Computed values

When the (001) surface of inverse spinel Zn2SnO4 (Imma) (ending in Zn over 2 O, from the bulk band edges) is calculated with r2SCAN, the valence band maximum below the vacuum level is 5.86 eV. Experimentally, Zn2SnO4 (Fd-3m) has an ionisation energy of 7.94 eV.